{"formula": "ZnO (P63mc) with Mn on 1.39% of the Zn sites (5.9×10²⁰ cm⁻³)", "case": "periodic array of neutral dopants, at the undoped r2SCAN lattice, no spin-orbit coupling", "xc": "r2SCAN", "remark": "not checked against measurements", "calculated centroid of the second-lowest majority-spin Mn-d-derived gap state relative to E_VBM [eV]": 0.84, "calculated bottom of the second-lowest majority-spin Mn d level in the gap (above the valence band edge) [eV]": 0.82, "calculated top of the second-lowest majority-spin Mn d level in the gap (above the valence band edge) [eV]": 0.86, "percentage occupation of the second-lowest majority-spin Mn d-derived level in the band gap [%]": 100, "share on Mn of the second-lowest majority-spin Mn d level in the gap [%]": 66}
{"formula": "In2O3:Mn (Ia-3, [Mn] = 9.5×10²⁰ cm⁻³, 3.12% of In sites)", "case": "periodic neutral impurity centers of point group 2, first coordination shell of 6 O, pristine r2SCAN lattice vectors, non-SOC calculation", "xc": "TASK on r²SCAN geometries", "remark": "not checked against measurements; another form is close in energy, and other methods may prefer it", "calculated centroid of the second-lowest majority-spin Mn-d-derived gap state relative to E_VBM [eV]": 2.34, "calculated bottom of the second-lowest majority-spin Mn d level in the gap (above the valence band edge) [eV]": 2.33, "calculated top of the second-lowest majority-spin Mn d level in the gap (above the valence band edge) [eV]": 2.35, "percentage occupation of the second-lowest majority-spin Mn d-derived level in the band gap [%]": 0.0, "share on Mn of the second-lowest majority-spin Mn d level in the gap [%]": 56}